Within DD-r²SCAN, a boron–nitrogen defect pair (B_Si–N_O) in low quartz (silica) (lowest-energy configuration for each charge state) (remark: the supercell may bias an open shell's anisotropy; not checked against measurements) is found to have a lowest principal value of the defect elastic dipole, q = -1, Fermi energy at the valence-band maximum (expansion positive) of -4.6 eV, a second-largest principal value of the elastic dipole tensor P_ij at q = -1 with the Fermi level at the valence band edge (positive sign for expansion) of -3.0 eV and a largest elastic dipole eigenvalue at charge -1, Fermi energy at the valence-band maximum (positive if the lattice expands) of -0.2 eV.
Within RPBE ΔSCF on r²SCAN+rVV10 geometries, an N atom (bonded to H, and to Ti of the surface) of intact adsorbed NH on bare TiN (100) substrate (at a coverage of 0.86/nm²) (remark: not checked against measurements; a bond of the surface opens) is found to have a shift in N 1s core ionisation energy (binding energy plus adsorbate-free surface work function) relative to nitrogen attached to 3 H in NH3 gas of -6.95 eV.
A C atom (bonded to 3 H and C; one of 8 alike) of intact adsorbed Ti(OiPr)4 on clean cubic TaN(100) in a distorted geometry (at a coverage of 0.65/nm²) was studied in RPBE ΔSCF on r²SCAN+rVV10 geometries (remark: its lab check passed, but had no case like this; the thin slab distorts; the surface is metastable, as it has a lower form; the slab is probably too thin, so it may be 0.4 eV off; the hole is probably overscreened in this small cell), where its C 1s BE (vs. E_F, one-point calibration to experiment) equals 285.72 eV.
Nb_6 cluster on the clean GaN(10-10) surface was studied in r²SCAN+rVV10 (remark: this method missed its lab check; reactions weren't searched for, so a lower one may exist), where its ΔE (surface-bond-breaking vs lowest-energy intact configuration) equals -3.54 eV.
An O atom (bonded to 1 In and 3 Zn; 2.85 Å from the defect) at an O vacancy with one H 2.1 Å away (charge -1; as H on metal; the missing O was bonded to 2 In and 1 Ga; the metals nearest to the vacant site are Ga at 1.5 Å, In at 1.7 Å, In at 2.3 Å, Ga at 3.8 Å and In at 3.9 Å) in amorphous In-Ga-Zn oxide (In:Ga:Zn = 2:1:1) was studied in LAK on r²SCAN geometries (remark: such values missed their lab check; a learned potential made the glass; metals trap two of the electrons, and in HSE06 such forms are almost never as stable as charge +1), where its NQCC C_Q for ¹⁷O equals 3.51 MHz.
Within binary-encounter-Bethe (BEB) theory on G0W0 levels//ωB97X-D3(BJ), gaseous MnCpF (name: (cyclopentadienyl)fluoromanganese) (remark: not checked against measurements) is found to have a total cross section for ionization by electron impact at 10 eV of 0.259 Å², a total cross section for ionization by electron impact at 12 eV of 0.827 Å², a total cross section for ionization by electron impact at 15 eV of 2.22 Å², a total cross section for ionization by electron impact at 20 eV of 5.37 Å², a total cross section for ionization by electron impact at 30 eV of 10.2 Å² and a total cross section for ionization by electron impact at 50 eV of 14.6 Å².
HF attack on a WO2(OH)-OWO2OH cluster representing WO3 with W–O bond rupture in aqueous medium (no added explicit water, 1 mol L⁻¹ etchant, pathway initiated by coordination of the incoming group at the metal) was studied in PBE0-D3(BJ)/SMD//B3LYP-D4 (remark: this method missed its lab check; includes the metal's uptake of water; the metal may hold too few waters; forms with a further bridge, which can be much lower, were left out), where its G(reactant complex) − G(separated reactants) at 25 °C equals 4.3 kJ mol⁻¹, its Gibbs free energy difference ΔG at 25 °C of transition state 1 (W-F formation accompanied by H transfer) with respect to the sum of the isolated reactants equals 21.3 kJ mol⁻¹, its Gibbs free energy change from the separated reactants to the bond-intact intermediate bearing a new non-water ligand on the metal center at 25 °C equals -29.8 kJ mol⁻¹, its free energy of the second transition state (W–O bond breaking) relative to the isolated reactants at 25 °C equals 13.7 kJ mol⁻¹ and its free energy of the product complex with respect to the isolated reactants at 25 °C equals 1.4 kJ mol⁻¹.
Within rev-vdW-DF2, an ordered monolayer of the amine C18H39N (R-NH2 → RNH2*, R = octadecyl) on bare Ir(111) surface (3.93 × 10¹⁴ molecules/cm², 1 per cell) (remark: this kind of calculation missed its lab check; such tilts were far too large) is found to have a chain tilt θ_t away from the perpendicular to the surface of 47 °.